## Y<sub>6</sub>VO<sub>12</sub> (space group R-3, #148), neutral vacancy on the O sublattice (v<sub>O</sub>) (next to 4 Y), 38-atom cell, μ<sub>i</sub> = μ<sub>i</sub>(pure element)
r²SCAN results
remark: doubtful: the cell isn't fully relaxed
E<sub>form</sub>: -0.07 eV